r²SCAN+U predicts that tetragonal CoBa2Si2O7 (300 K) has a lattice thermal conductivity of 2.9 W/(m K), an isotopically pure lattice thermal conductivity of 2.9 W/(m K), a lattice thermal conductivity in 100 nm grains of 1.8 W/(m K), a lattice thermal diffusivity of 1.5 mm²/s, an isochoric heat capacity of 1.96 MJ/(m³ K) and a heat capacity weighted anharmonic linewidth percent of frequency of 2.4.

r²SCAN+SOC predicts that n-type carriers in Ca3IrC3N3 (space group P63/m) (remark: The undoped crystal's own electrons and holes change the coefficient by 10 μV/K or more up to 10¹⁸ per cm³ at 900 K, and the second set's often at heavier doping and lower temperature too. Those values hang on the gap, and on giving electrons and holes the same relaxation time. r2SCAN usually makes a gap too narrow. HSE06 gives these bands a gap of 1.43 eV) has a highest power factor over relaxation time (300 K) of 4.1 ×10¹⁰ W/(m K² s), a highest power factor over relaxation time (600 K) of 11 ×10¹⁰ W/(m K² s) and a highest power factor over relaxation time (900 K) of 20 ×10¹⁰ W/(m K² s).

r2SCAN gives α-LaS2 (space group P21/c) a percent change of axes for 1 percent of volume (a) of 0.25, a percent change of axes for 1 percent of volume (b) of 0.36 and a percent change of axes for 1 percent of volume (c) of 0.39.

r2SCAN predicts that monoclinic SiP2O7 (300 K) has a frequency below which heat is carried (50%) of 101 cm-1 and a frequency below which heat is carried (90%) of 356 cm-1.

r²SCAN+rVV10 gives CdCu2GeTeSe3 (space group Cm) (300 K) a lattice thermal conductivity within one 100 nm grain (a) of 1.9 W/(m K), a lattice thermal conductivity within one 100 nm grain (b) of 2.0 W/(m K) and a lattice thermal conductivity within one 100 nm grain (c) of 1.7 W/(m K).

r²SCAN and r²SCAN+rVV10 gives Tl2CO3 (space group C2/m) a static dielectric constant of 16. Measurements on it find a static permittivity of 17 (at 75 cm wavelength (400 MHz)).

r2SCAN gives ZnMgO2 (space group I-42d) a nearest neighbours (Mg–O) of 1.96 Å and a nearest neighbours (Zn–O) of 1.98 Å.

r²SCAN+rVV10 and r²SCAN gives FeC6N6H4 (space group P21/c) a mean longitudinal polar phonon of 79 meV.

r2SCAN gives α-ThC2 (space group C2/c) a rms displacement along one axis at 0 K (Th) of 0.029 Å and a rms displacement along one axis at 0 K (C) of 0.059 Å.

PBEsol+SOC gives Cu2GeTe3 (space group Imm2) a resistivity rise at 300 K of 0.35 % per K, a resistivity at 77 K of 15 μΩ cm, a resistivity of 8nm wire along best of three axes at 300 K of 140 μΩ cm, a current weighted mean free path at 300 K of 13 nm, a Drude lifetime at 300 K of 29 fs and an electronic thermal conductivity by Wiedemann Franz at 300 K of 9.8 W/(m K).

r2SCAN predicts that AlZnBS4 (space group I-4) (300 K) has a cubic forces at classical thermal displacements percent of harmonic of 15, a four phonon percent of heat carrying phonons scattering of 5 and a tunnelling percent of conductivity of 1.

r²SCAN+rVV10 predicts that BiBr3 (space group C2/m) has a highest phonon frequency of 188 cm-1, a highest longitudinal phonon frequency at gamma of 186 cm-1, a mean phonon frequency of 89 cm-1, a Debye temperature of the mean phonon frequency of 172 K, a widest phonon gap of 0 cm-1 and a zero point energy of 16.6 meV/atom.